{"formula": "Cr (chromium)", "sg": "Pm-3n", "case": "Ir as a dilute alloying solute", "xc": "r²SCAN", "change of volume by one atom of Ir on Cr's site [Å³]": 3.4}